Calculated properties

DFT (PBEsol) gives CaNiGa6 (P4/mmm) (remark: without LO-TO splitting) a highest Γ-point phonon frequency of 266 cm⁻¹.

rVV10 gives WVMo₂S₈ (P6̄m2) (same cell size and shape as WHfMo₂S₈) a N(E) within ~0.4 eV of E_F of 0.149 states/eV per atom, an electron spin polarization in an energy window around E_F of -38.78 % and a largest on-site spin moment of 0.817 Bohr magnetons.

hybrid DFT (HSE06) gives Ca₃Sc₄O₉ (R3) a computed bandgap of 5.77 eV.

DFT (r2SCAN) gives Y₂Fe₂Ga (Immm) a total magnetic moment per atom of 0.70 μB/atom.

DFT (r2SCAN) gives YIr (P6₃/mmc) a formation energy of -0.81 eV atom⁻¹. Experimentally, YIr (phase not stated) has a formation enthalpy of -132 kJ/mol (298 K, high temperature calorimetry).

optB88-vdW gives magnesium sulfide (P4₂/mnm) a computed lowest direct band-gap energy E_dir of 3.374 eV.

r²SCAN+rVV10 gives CaMnSi₂O₆ (R3̄) a formation energy of -2.66 eV atom⁻¹. Measurements on CaMnSi2O6 (clinopyroxene, C2/c) find a formation enthalpy of -2947.2 kJ/mol (298 K).

r²SCAN+D3(BJ)-ATM predicts that rubidium hydrosulfide (P2₁/m) (-0.75% (010) biaxial strain) has a low-frequency dielectric constant of 5.6.